{"compound": "tetragonal HfRu2Si2", "space_group": "No. 139", "method": "HSE12s+SOC", "near-Fermi-level density of states (DOS, window half-width ≈ 0.2 eV) [states/eV per atom]": 0.243}
{"compound": "η-Ti3N2", "method": "GGA-PBEsol", "near-Fermi-level density of states (DOS, window half-width ≈ 0.2 eV) [states/eV per atom]": 0.529, "isotropic shear modulus μ (Hill approximation) [GPa]": 98.83, "Hill Young's modulus EH [GPa]": 257.1, "elastic modulus C11 [GPa]": 415.1, "elastic modulus C12 [GPa]": 86.57, "elastic modulus C13 [GPa]": 127.2}
{"compound": "Mo4VRu", "space_group": "P4/mmm", "system": "on the lattice of Nb4VRu", "method": "optPBE-vdW", "near-Fermi-level density of states (DOS, window half-width ≈ 0.2 eV) [states/eV per atom]": 1.072}
{"compound": "orthorhombic WRuCoNi", "space_group": "No. 47", "method": "MS-B86bl", "near-Fermi-level density of states (DOS, window half-width ≈ 0.2 eV) [states/eV per atom]": 0.604, "Fermi-surface average of vF [10⁵ m/s]": 3.522, "spin polarization near the Fermi level [%]": 18.82, "maximum site-projected spin moment [Bohr magnetons]": 1.028}
{"compound": "WRhAl", "space_group": "P3112", "method": "WC", "near-Fermi-level density of states (DOS, window half-width ≈ 0.2 eV) [states/eV per atom]": 0.592}
{"compound": "rhombohedral BaYB2O6", "space_group": "No. 148", "method": "r2SCAN meta-GGA", "near-Fermi-level density of states (DOS, window half-width ≈ 0.2 eV) [states/eV per atom]": 0.859, "isotropic shear modulus μ (Hill approximation) [GPa]": 27.25, "Hill Young's modulus EH [GPa]": 73.18, "elastic modulus C11 [GPa]": 151.7, "elastic modulus C12 [GPa]": 62.31, "elastic modulus C13 [GPa]": 60.80}
{"compound": "cubic HfRuRhGa", "space_group": "No. 216", "system": "+4.5% biaxial strain in the (001) plane", "method": "HSEsol", "near-Fermi-level density of states (DOS, window half-width ≈ 0.2 eV) [states/eV per atom]": 0.074, "energy relative to the unstrained structure [meV per atom]": 74.56, "mean in-plane normal stress in the tension-positive convention [GPa]": 17.20}
{"compound": "cubic LaSc3S4", "space_group": "No. 221", "method": "HSE06 hybrid DFT", "near-Fermi-level density of states (DOS, window half-width ≈ 0.2 eV) [states/eV per atom]": 0.469}
{"compound": "HfAu4Zn3", "space_group": "P4/mmm", "method": "AM05", "near-Fermi-level density of states (DOS, window half-width ≈ 0.2 eV) [states/eV per atom]": 0.388}
{"compound": "ScCuSi", "space_group": "P-62m", "method": "r2SCAN meta-GGA", "near-Fermi-level density of states (DOS, window half-width ≈ 0.2 eV) [states/eV per atom]": 0.169}
{"compound": "ScZrRuFe", "space_group": "F-43m", "method": "AM05", "near-Fermi-level density of states (DOS, window half-width ≈ 0.2 eV) [states/eV per atom]": 0.784, "Fermi-surface average of vF [10⁵ m/s]": 3.869}
{"compound": "tetragonal Ti2HfBi", "space_group": "No. 123", "method": "LAK", "near-Fermi-level density of states (DOS, window half-width ≈ 0.2 eV) [states/eV per atom]": 0.975, "Fermi-surface average of vF [10⁵ m/s]": 2.599}